With r2SCAN+rVV10, we obtain for Tl$_{3}$Sr$_{2}$PaS$_{6}$ (C2/m, #12) an elastic constant (C11) of 76.0 GPa, an elastic constant (C12) of 24.2 GPa, an elastic constant (C13) of 29.8 GPa, an elastic constant (C22) of 72.4 GPa, an elastic constant (C23) of 26.3 GPa and an elastic constant (C33) of 65.7 GPa. With r2SCAN meta-GGA, we obtain for CaYZn$_{4}$ (Immm, #71) an elastic constant (C44) of 38.5 GPa, an elastic constant (C55) of 42.1 GPa and an elastic constant (C66) of 38.1 GPa. Calculations on C$_{20}$H$_{32}$CdN$_{4}$O$_{6}$S$_{2}$ (P-1, #2) with r2SCAN+rVV10 yield an elastic constant (C44) of 15.1 GPa, an elastic constant (C55) of 6.4 GPa, an elastic constant (C66) of 6.9 GPa, an elastic constant (C14) of 1.0 GPa, an elastic constant (C15) of 0.7 GPa and an elastic constant (C16) of -1.5 GPa. Calculations on CaAgAu$_{4}$In$_{2}$ (R-3m, #166) with r2SCAN meta-GGA yield an elastic constant (C11) of 136 GPa, an elastic constant (C12) of 77.2 GPa, an elastic constant (C13) of 58.4 GPa, an elastic constant (C33) of 44.8 GPa, an elastic constant (C44) of 14.0 GPa and an elastic constant (C14) of -18.0 GPa. Calculations on Rb$_{5}$SbO$_{5}$ (C2, #5) with r2SCAN meta-GGA yield an elastic constant (C44) of 7.8 GPa, an elastic constant (C55) of 15.4 GPa, an elastic constant (C66) of 17.0 GPa, an elastic constant (C15) of 8.2 GPa, an elastic constant (C25) of 1.1 GPa and an elastic constant (C35) of -4.7 GPa. With r2SCAN meta-GGA, we obtain for Sr$_{3}$Ta$_{2}$O$_{8}$ (C2/c, #15) an elastic constant (C11) of 129 GPa, an elastic constant (C12) of 80.9 GPa, an elastic constant (C13) of 55.2 GPa, an elastic constant (C22) of 158 GPa, an elastic constant (C23) of 81.4 GPa and an elastic constant (C33) of 163 GPa. With r2SCAN meta-GGA, we obtain for TiPt (Pnma) an elastic constant (C44) of 87.1 GPa, an elastic constant (C55) of 55.1 GPa and an elastic constant (C66) of 86.9 GPa. Calculations on high-temperature clinoenstatite (MgSiO$_{3}$) (C2/c, #15) with r2SCAN meta-GGA yield an elastic constant (C44) of 83.2 GPa, an elastic constant (C55) of 80.6 GPa, an elastic constant (C66) of 69.3 GPa, an elastic constant (C15) of 33.6 GPa, an elastic constant (C25) of 3.0 GPa and an elastic constant (C35) of -2.0 GPa. Calculations on NbCo$_{2}$B$_{2}$ (Cmc2$_{1}$, #36) with r2SCAN meta-GGA yield an elastic constant (C44) of 159 GPa, an elastic constant (C55) of 195 GPa and an elastic constant (C66) of 189 GPa. With r2SCAN+U+rVV10, we obtain for Rb2MnCl4 (I4/mmm) an elastic constant (C11) of 48.4 GPa, an elastic constant (C12) of 11.1 GPa, an elastic constant (C13) of 15.0 GPa, an elastic constant (C33) of 49.3 GPa, an elastic constant (C44) of 5.9 GPa and an elastic constant (C66) of 13.4 GPa. Calculations on MgCoSi (Pnma, #62) with r2SCAN meta-GGA yield an elastic constant (C44) of 65.3 GPa, an elastic constant (C55) of 68.9 GPa and an elastic constant (C66) of 58.3 GPa. With r2SCAN meta-GGA, we obtain for HgV$_{2}$O$_{6}$ (Pbca, #61) an elastic constant (C44) of 52.0 GPa, an elastic constant (C55) of 55.2 GPa and an elastic constant (C66) of 55.3 GPa. With r2SCAN meta-GGA, we obtain for HfPdSi (Pnma, #62) an elastic constant (C44) of 110 GPa, an elastic constant (C55) of 104 GPa and an elastic constant (C66) of 128 GPa. With r2SCAN+rVV10, we obtain for BiCdO$_{2}$Cl (P2$_{1}$/m, #11) an elastic constant (C11) of 71.1 GPa, an elastic constant (C12) of 43.6 GPa, an elastic constant (C13) of 34.6 GPa, an elastic constant (C22) of 122 GPa, an elastic constant (C23) of 59.0 GPa and an elastic constant (C33) of 105 GPa. With r2SCAN+rVV10, we obtain for Cs2MgCl4 (Pnma) an elastic constant (C44) of 4.2 GPa, an elastic constant (C55) of 7.1 GPa and an elastic constant (C66) of 6.6 GPa. Calculations on Ba$_{3}$RhC$_{4}$ (C2/m, #12) with r2SCAN meta-GGA yield an elastic constant (C11) of 114 GPa, an elastic constant (C12) of 13.7 GPa, an elastic constant (C13) of 43.9 GPa, an elastic constant (C22) of 75.2 GPa, an elastic constant (C23) of 28.2 GPa and an elastic constant (C33) of 69.1 GPa. Calculations on ZrRhPtIn (I-4m2, #119) with r2SCAN meta-GGA yield an elastic constant (C11) of 223 GPa, an elastic constant (C12) of 158 GPa, an elastic constant (C13) of 153 GPa, an elastic constant (C33) of 274 GPa, an elastic constant (C44) of 77.5 GPa and an elastic constant (C66) of 116 GPa. With r2SCAN meta-GGA, we obtain for CoRh$_{2}$Al$_{3}$ (P4/mmm, #123) an elastic constant (C11) of 342 GPa, an elastic constant (C12) of 138 GPa, an elastic constant (C13) of 131 GPa, an elastic constant (C33) of 355 GPa, an elastic constant (C44) of 133 GPa and an elastic constant (C66) of 133 GPa. Calculations on NiSbTe (Pmn2$_{1}$, #31) with r2SCAN meta-GGA yield an elastic constant (C44) of 49.6 GPa, an elastic constant (C55) of 35.0 GPa and an elastic constant (C66) of 35.7 GPa. With r2SCAN+rVV10, we obtain for C$_{9}$H$_{14}$O$_{5}$ (P2$_{1}$, #4) an elastic constant (C46) of 0.2 GPa. With r2SCAN meta-GGA, we obtain for La$_{2}$YTaO$_{7}$ (Cmcm, #63) an elastic constant (C44) of 97.9 GPa, an elastic constant (C55) of 80.2 GPa and an elastic constant (C66) of 62.7 GPa. With r2SCAN meta-GGA, we obtain for Li$_{5}$ReO$_{6}$ (C2/m, #12) an elastic constant (C46) of -15.5 GPa. With r2SCAN meta-GGA, we obtain for Ti$_{3}$Rh$_{2}$Pt (P4/mmm, #123) an elastic constant (C11) of 305 GPa, an elastic constant (C12) of 101 GPa, an elastic constant (C13) of 171 GPa, an elastic constant (C33) of 291 GPa, an elastic constant (C44) of 74.1 GPa and an elastic constant (C66) of 47.4 GPa. Calculations on BiIn$_{3}$S$_{6}$ (P2$_{1}$/m, #11) with r2SCAN+rVV10 yield an elastic constant (C44) of 14.9 GPa, an elastic constant (C55) of 23.0 GPa, an elastic constant (C66) of 23.7 GPa, an elastic constant (C15) of -17.7 GPa, an elastic constant (C25) of -7.6 GPa and an elastic constant (C35) of -15.5 GPa.